Computed values

Calculations on the neutral N vacancy (VN) in Mn6 N1 (space group C2/m, #12) (periodic cell with 28 atoms) with PBEsol yield a density of electronic states g(E) within roughly 0.4 eV on either side of the Fermi level of 1.173 states/eV per atom. Calculations on a substitutional Na impurity at the Zr site (NaZr) in Sc3 Zr1 (space group P-6m2, #187) (substitution level 1/9) with r2SCAN+SOC yield a density of electronic states g(E) within roughly 0.4 eV on either side of the Fermi level of 1.483 states/eV per atom. With PBEsol, we obtain for the neutral C vacancy (VC) in C1 Cr1 Ti1 (space group R3m, #160) (periodic cell with 36 atoms) a density of electronic states g(E) within roughly 0.4 eV on either side of the Fermi level of 0.840 states/eV per atom. Calculations on Pt2Cu5Ge (space group Pbam) with optB88-vdW yield a density of electronic states g(E) within roughly 0.4 eV on either side of the Fermi level of 0.323 states/eV per atom.